Simulation summary

Mn2Hg5 (P4/mbm)
functional: DFT-r2SCAN
plasma frequency: 4.29 eV
rms Fermi velocity: 6.36 ×10⁵ m/s
resistivity times mean free path: 18.3 ×10⁻¹⁶ Ω m²
lowest plasma frequency: 3.44 eV
highest plasma frequency: 5.61 eV
resistivity times mean free path along best axis: 11.5 ×10⁻¹⁶ Ω m²

TiRuPtGa (I-4m2)
functional: DFT-r2SCAN
plasma frequency: 4.82 eV
rms Fermi velocity: 7.08 ×10⁵ m/s
resistivity times mean free path: 15.1 ×10⁻¹⁶ Ω m²
lowest plasma frequency: 1.80 eV
highest plasma frequency: 7.95 eV
resistivity times mean free path along best axis: 5.60 ×10⁻¹⁶ Ω m²

HfPdCuAl (P-6m2)
functional: DFT-r2SCAN
plasma frequency: 3.84 eV
rms Fermi velocity: 4.07 ×10⁵ m/s
resistivity times mean free path: 15.2 ×10⁻¹⁶ Ω m²
lowest plasma frequency: 2.43 eV
highest plasma frequency: 4.38 eV
resistivity times mean free path along best axis: 12.4 ×10⁻¹⁶ Ω m²

Ho2Mo3Si4 (P21/c)
functional: DFT-r2SCAN
plasma frequency: 1.48 eV
rms Fermi velocity: 2.20 ×10⁵ m/s
resistivity times mean free path: 55.1 ×10⁻¹⁶ Ω m²
lowest plasma frequency: 1.36 eV
highest plasma frequency: 1.59 eV
resistivity times mean free path along best axis: 48.6 ×10⁻¹⁶ Ω m²

Ti8GaGe2 (C2/m)
functional: DFT-r2SCAN
plasma frequency: 1.54 eV
rms Fermi velocity: 1.71 ×10⁵ m/s
resistivity times mean free path: 40.4 ×10⁻¹⁶ Ω m²
lowest plasma frequency: 0.89 eV
highest plasma frequency: 1.91 eV
resistivity times mean free path along best axis: 30.2 ×10⁻¹⁶ Ω m²

CrRh2Ir (Ama2)
functional: DFT-r2SCAN
plasma frequency: 4.28 eV
rms Fermi velocity: 3.22 ×10⁵ m/s
resistivity times mean free path: 9.28 ×10⁻¹⁶ Ω m²
lowest plasma frequency: 3.21 eV
highest plasma frequency: 4.76 eV
resistivity times mean free path along best axis: 7.71 ×10⁻¹⁶ Ω m²

CrNiPd3 (C2/c)
functional: DFT-r2SCAN
plasma frequency: 2.46 eV
rms Fermi velocity: 1.80 ×10⁵ m/s
resistivity times mean free path: 16.8 ×10⁻¹⁶ Ω m²
lowest plasma frequency: 1.94 eV
highest plasma frequency: 3.20 eV
resistivity times mean free path along best axis: 10.9 ×10⁻¹⁶ Ω m²

CaAg6Sn6 (Immm)
functional: DFT-r2SCAN
plasma frequency: 4.83 eV
rms Fermi velocity: 7.74 ×10⁵ m/s
resistivity times mean free path: 17.5 ×10⁻¹⁶ Ω m²
lowest plasma frequency: 4.03 eV
highest plasma frequency: 5.29 eV
resistivity times mean free path along best axis: 14.7 ×10⁻¹⁶ Ω m²